Simulation summary

PBEsol gives HfO2 in the polar orthorhombic Pca2_1 phase ((111)-oriented film under 0% epitaxial (biaxial) strain, coherent switching in which polar and spacer layers interchange) (remark: not checked against measurements; another path to the same state is lower) a ferroelectric switching barrier of 87.2 meV per formula unit.

transition-state theory on ωB97M-V//r²SCAN+rVV10 predicts that the reaction O-H* + RuCp2 → O-Ru(C5H5)* + CpH (RuCp2 = bis(cyclopentadienyl)ruthenium) on amorphous Ta2O5 film surface with an areal OH density of 4.7/nm² (cell footprint 1.27 nm², gas pressure set to 10 Pa) (remark: not checked against measurements; one patch of a glass that a learned potential made; the slab has a lower form) has a kB T² d ln k_des/dT for the gaseous product at 250 °C of 1.18 eV and a log10(k_des/s⁻¹) of the gaseous product at 250 °C of 6.8.

ωB97X-D3(BJ) gives gaseous Si(iBu)Cl3⁺ (doublet, cation of: trichloro(isobutyl)silane) a center-to-ligand Si-C separation of 2.063 angstrom, a center-to-ligand Si-Cl separation of 1.989 angstrom, a smallest angle between Si–C and Si–Cl bonds at the same Si atom of 101 °, a largest C–Si–Cl bond angle of 106 ° and a Cl–Si–Cl angle of 114 °.

HSE06 ΔSCF on r²SCAN geometries predicts that Al on Si's site next to Zn on Si's site in diamond cubic Si (space group Fd-3m) (charge -1, atom: Al with 3 Si at 2.41 Å and 1 Zn at 2.75 Å, part of the defect) (remark: such values missed their lab check, which had only other elements; one k-point can split like atoms by about 0.3 eV; less sure, as charge may have moved towards the hole) has an Al 2p core-level binding energy shift relative to substitutional Al on the Si site in charge state -1 of 1.07 eV.